Simulation summary

Crystal, Space group, Case, Theory, Remark, Result
PdPt2Sb2, R-3m, "(10-11) surface, 10.3 Å film", HSEsol, doubtful: it includes the strain energy of another functional's geometry, surface energy 1.15 J/m2
intermetallic Ta12FeOsRu2, No. 8, -, MACE-MPA-0 (machine-learned potential), -, bulk modulus 252 GPa
WSTe, -, "I-on-S substitution (I_S) in a sheet, 1 out of 12", PBEsol, doubtful, work function 3.78 eV
ordered In0.125Ga0.25Al0.625N, No. 21, "neutral Al antisite on the Ga site (Al_Ga), 32-atom cell, μi = μi(pure element)", HSE06, doubtful: it includes the strain energy of another functional's geometry, formation energy -1.85 eV